1. low-density amorphous InGaZnO<sub>4</sub> (5.24 g/cm³), O atom (bonded to 1 Ga and 3 Zn; 3.85 Å from the defect) at interstitial H (charge +1; as a hydroxyl; nearest metals Zn at 2.6 Å, In at 2.6 Å, In at 2.7 Å, Zn at 2.9 Å and Zn at 3.1 Å): LAK on r²SCAN geometries (remark: such values missed their lab check; a learned potential made the glass) quadrupole coupling C_Q of ¹⁷O 2.32 MHz